* PtNiO4 in P2/m: r2SCAN+D3(BJ) avg. NN distance at the O site (3 neighbors) 1.948 angstrom